Computed values

r2SCAN-D4//ωB97X-D3(BJ) run on gas-phase dissociative ionization e⁻ + Co(allyl)(CO) → Co(allyl) + CO⁺ + 2 e⁻ (remark: not checked against measurements) finished: thermodynamic energy threshold E_thr at 0 K = 16.30 eV
ωB97M-V//ωB97X-D3(BJ) run on gas-phase dissociative electron attachment e⁻ + Ti(CF3)(OMe)3 → Ti(OMe)3 + CF3⁻ (remark: not checked against measurements) finished: thermodynamic energy threshold E_thr at 0 K = 0.75 eV
B2GP-PLYP-D3(BJ)//ωB97X-D3(BJ) run on dissociation of an isolated SiOF(OH) molecule into SiO(OH) and F⁻ upon capture of a free electron (remark: not checked against measurements) finished: thermodynamic energy threshold E_thr at 0 K = 2.91 eV
ωB97M-V//ωB97X-D3(BJ) run on ionizing electron–Ru(C2H4)(CO)2 collision producing Ru(CO)2 + C2H4⁺ + 2e in the gas phase (remark: not checked against measurements) finished: thermodynamic energy threshold E_thr at 0 K = 11.73 eV
r2SCAN-D4//ωB97X-D3(BJ) run on gas-phase dissociative electron attachment e⁻ + CH2=NH → CH2 + NH⁻, parent molecule: methanimine (remark: not checked against measurements) finished: thermodynamic energy threshold E_thr at 0 K = 6.01 eV
ωB97M-V//ωB97X-D3(BJ) run on the gas-phase dissociative electron attachment e⁻ + TiHF → TiF + H⁻ (remark: not checked against measurements) finished: thermodynamic energy threshold E_thr at 0 K = 2.09 eV
CCSD(T)//ωB97X-D3(BJ) run on gas-phase dissociative electron attachment e⁻ + GaMe2(OMe) → GaMe2 + OCH3⁻ (remark: not checked against measurements) finished: thermodynamic energy threshold E_thr at 0 K = 2.68 eV
PBE0-D3(BJ)//ωB97X-D3(BJ) run on the gas-phase dissociative electron attachment e⁻ + WF3(NH2) → WF3⁻ + NH2 (remark: not checked against measurements) finished: thermodynamic energy threshold E_thr at 0 K = 2.46 eV
PBE0-D3(BJ)//ωB97X-D3(BJ) run on the gas-phase dissociative ionization e⁻ + SiEt3 → SiEt2 + C2H5⁺ + 2 e⁻ (remark: not checked against measurements) finished: thermodynamic energy threshold E_thr at 0 K = 10.78 eV
ωB97M-V//ωB97X-D3(BJ) run on gas-phase ion-pair formation e⁻ + AlH2(hmds) → AlH2⁺ + hmds⁻ + e⁻, hmds: bis(trimethylsilyl)amido (remark: not checked against measurements) finished: thermodynamic energy threshold E_thr at 0 K = 9.21 eV
r2SCAN-D4//ωB97X-D3(BJ) run on dissociative (e,2e) reaction of gas-phase FeBr(CO)4 leading to neutral Fe(CO)4 and the Br⁺ ion (remark: not checked against measurements; a ground state's spin is unsure) finished: thermodynamic energy threshold E_thr at 0 K = 14.47 eV
ωB97M-V//ωB97X-D3(BJ) run on gas-phase electron-impact dissociative ionization e + Pb(OH)4 → Pb(OH)3⁺ + OH + 2e (remark: not checked against measurements) finished: thermodynamic energy threshold E_thr at 0 K = 11.20 eV